Computed values

rutile GeO2 (P42/mnm), S on O's site
functional: r2SCAN with HSE06 band edges
(1+/0) charge transition level above the VBM: 1.48 eV
(1+/0) charge transition level below the CBM: 2.26 eV